With r2SCAN+rVV10, we obtain for ZrZnNa2Se4 (#8) a density of 4.62 g/cm³, an energy above competing phases of 79 meV/atom and a cohesive energy of 3.88 eV/atom.

With r2SCAN+U, we obtain for Li4Cr2Si3O10 (C2/c) a bulk modulus of 80 GPa.

With HSE, we obtain for SnLa3CsTe3 (#10) a computed band gap of 0.0 eV.

Calculations on Ir2ScBa2O2 (#139) with r²SCAN yield a volume of 20 Å³/atom.

Calculations on Ni2GeSe (#51) with r2SCAN+rVV10 yield a shear modulus of 48 GPa and a Young's modulus of 128 GPa.

With r²SCAN, we obtain for Zn4CuS4Br (#198) a density of 4.38 g/cm³, an energy above competing phases of 61 meV/atom and a cohesive energy of 3.11 eV/atom.

Calculations on Mo6MgCaS8 (#1) with evGW0 yield a computed band gap of 2.0 eV.

With r²SCAN, we obtain for Os10Ta3Zr2Sc5 (#12) a shear modulus of 121 GPa and a Young's modulus of 308 GPa.